Formula; System; Method; Remark; Result
low-cristobalite SiO2 (101) facet terminated by single silanols at 4.9/nm²; "C atom (in C10H29N4Ta; bonded to 3 H and C; one of 3 alike) of reacted Ta(NtBu)(NMe2)3 (turned into C10H29N4Ta (with H2 from the slab, on O)), coverage = 0.61/nm2"; r2SCAN ΔSCF on r2SCAN+rVV10 geometries; "not checked against measurements; other products may be lower"; "core-level C 1s binding-energy shift (relative to C bonded to 3 H and C in gaseous Ta(NtBu)(NMe2)3) 0.65 eV; initial-state part of the C 1s shift (relative to C bonded to 3 H and C in gaseous Ta(NtBu)(NMe2)3) 1.13 eV; final-state (screening) part of the C 1s shift (relative to C bonded to 3 H and C in gaseous Ta(NtBu)(NMe2)3) -0.48 eV"
Ru(0001), with a quarter layer of O in hcp hollows (2×2); "C atom (bonded to H, N and 2 C; one of 2 alike) of intact adsorbed SiH3(NiPr2), coverage 0.99 per nm²"; r2SCAN ΔSCF on r2SCAN+rVV10 geometries; "not checked against measurements; at best metastable, as a reacted form is lower; the hole is probably overscreened in this small cell"; "core-level C 1s binding-energy shift (relative to C bonded to H, N and 2 C in gaseous SiH3(NiPr2), after adding the adsorbate-free surface's work function) -0.48 eV; final-state (screening) part of the C 1s shift (relative to C bonded to H, N and 2 C in gaseous SiH3(NiPr2), after adding the adsorbate-free surface's work function) -1.40 eV"